Calculated properties

## monolayer of WSe2, one impact of a neutral 35 eV Ar atom, incident along the normal, aimed at a point 0.1 Å from the highest atom, which is Se, on a line that passes 0.10 Å from Se at the top and 1.81 Å from W 1.7 Å below the top, slab at 0 K
RPBE on r²SCAN geometries results
remark: not checked against measurements; one trajectory, not a mean
E_final − E_initial (relaxed slab + outgoing species at rest vs. untouched slab + free projectile): 4.52 eV

## 2H-MoTe2 (P63/mmc) with Se on 2.08% of the Te sites (5.4×10²⁰ cm⁻³), bulk layered crystal, periodic array of neutral dopants, at the undoped r2SCAN+rVV10 lattice, no spin-orbit coupling
HSE06 on r²SCAN+rVV10 geometries results
remark: not checked against measurements
host-band free-carrier count per dopant: 0.00
calculated undoped band-gap energy Eg0: 1.180 eV
calculated eigenvalue gap between occupied and empty bands of the doped system on the k-mesh used: 1.184 eV

## bare Si0.5Ge0.5(100), with buckled dimers (p(2×2)), W atom (in F5W; bonded to 5 F, and to 2 Ge of the surface) of reacted WF6 (split into F5W (on Ge and Si) and F (on Si)), coverage 0.82 per nm²
r²SCAN ΔSCF on r²SCAN+rVV10 geometries results
remark: not checked against measurements; one random arrangement of the alloy; other products may be lower; less sure for a transition metal in a compound
initial-state contribution to the W 4f7/2 core-level shift relative to W bonded to 6 F in gas-phase WF6: -2.02 eV

## aqueous-phase oxidation by peroxyacetic acid of the Si-Si bond in silicon modeled as a Si(OH)3-SiF3 cluster, 1 M etchant, +3 explicit H2O, multi-step oxidation
r²SCAN-D4/SMD//B3LYP-D4 results
remark: this method missed its lab check
Gibbs free energy of association of the separated reactants into the reactant complex at 25 °C: 3.2 kJ mol⁻¹
Gibbs free energy of the first transition state (Si-O bond formation and H transfer) relative to the separated reactants at 25 °C: 12.1 kJ mol⁻¹
free energy of the intermediate before bond cleavage with respect to the isolated reactants at 25 °C: -6.3 kJ mol⁻¹
second transition-state free energy at 25 °C for silicon–oxygen bond formation with hydrogen transfer and cleavage of the Si–Si and O–O bonds, referenced to infinitely separated reactants: -15.7 kJ mol⁻¹
free energy of the product complex with respect to the isolated reactants at 25 °C: -570.7 kJ mol⁻¹